Simulation summary

formula & space group & method & result & experiment \\
\hline
Sr3CaFe4O12 & Amm2 & r²SCAN+U & resistivity times mean free path along worst axis 32.8 ×10⁻¹⁶ Ω m²; spin polarisation of current 100 % & - \\
Mg6ZnMnO8 & P4/mmm & r²SCAN+U & electron mass (in the ab plane) 0.36 m_e; electron mass (along c) 0.39 m_e & - \\
BaMnF4 & I4/mcm & r²SCAN+U & mean spins with what they induce (Mn) 5 μB & - \\
Ag5Zn4Ga & P4/mmm & r²SCAN & electrons per atom (filled shells, Ag 4d) 9.8; band centre from the Fermi level (filled shells, Ag 4d) -5.47 eV; electrons per atom (filled shells, Zn 3d) 10; band centre from the Fermi level (filled shells, Zn 3d) -7.89 eV; electrons per atom (filled shells, Ga 4s) 1.4; band centre from the Fermi level (filled shells, Ga 4s) -6.19 eV & - \\
defect chalcopyrite CdGa2Se4 & - & HSE & theoretical least direct gap 2.44 eV; theoretical band gap with spin-orbit coupling 2.29 eV; theoretical least direct gap with spin-orbit coupling 2.29 eV & smallest direct gap 2.43 eV (direct, optical absorption), band gap 2.43 eV (single crystal, photoelectric measurements) \\
PuI3 & R-3 & r²SCAN+rVV10 & nearest neighbours (Pu–I) 3.10 Å & - \\
YIrC & P4_2/mmc & r²SCAN & interband ε2 (0.5 eV) 34; interband ε2 (0.75 eV) 22; interband ε2 (1 eV) 18; interband ε2 (1.25 eV) 15; interband ε2 (1.5 eV) 14; interband ε2 (2 eV) 15 & - \\
La2Ir3In5 & Cmc2_1 & r²SCAN & theoretical band gap 0.00 eV & - \\